Computed values

* In for Si in plane 3 (site 1, with 4 Si as neighbours) at a contact of amorphous Ti0.50Si0.50 on Si, sample 7: HSE06 with spin–orbit coupling dopant segregation energy referenced to the bulk -0.945 eV, change in electron Schottky barrier height 0.403 eV
* Si⁰→Si²⁺→O migration step of S in the Si(001)/SiO2 interface structure (entry 55 of model A, with Si–Si = 2.37 Å and ∠(Si–O–Si) = 148°): PET-MAD (a learned potential) energy difference for the hop (final minus initial) 2.60 eV, migration barrier height ΔE_m 3.71 eV